Simulation summary

compound & space group & case & theory & remark & result \\
\hline
dipolar dissociation (DD) channel e⁻ + Ge(SiCl$_3$)Cl$_3$ → Cl⁻ + [Ge(SiCl$_3$)Cl$_2$]⁺ + e⁻ (gas phase) & - & - & B2GP-PLYP-D3(BJ)//ωB97X-D3(BJ) & not checked against measurements & thermochemical reaction threshold ΔE(0 K) 8.03 eV \\
BaTl$_4$ & C2/m & r2SCAN structure, axes b < c < a & PBEsol + Boltzmann transport with a constant mean free path & not checked against measurements & transverse orbital magnetoresistance ratio averaged over three axes for field times mean free path of 100 T nm 5.4 %; transverse orbital magnetoresistance ratio averaged over three axes for field times mean free path of 1000 T nm 120 %; ordinary (orbital) longitudinal magnetoresistance averaged over three axes at a field–mean-free-path product of 100 T nm 2.9 %; ordinary (orbital) longitudinal magnetoresistance averaged over three axes at a field–mean-free-path product of 1000 T nm 43 % \\